compound  system  theory  remark  stable defect charge from VBM to CBM of amorphous InGa3Zn2O8 [e]
regular Al atom (as a self-trapping site) near the interface of amorphous Al2O3 on amorphous InGa3Zn2O8  interface 1, depth 1.8 Å into a-Al2O3, 4 oxygen neighbors  DFT-r2SCAN  one site in one model; shallow levels aren't counted  0.00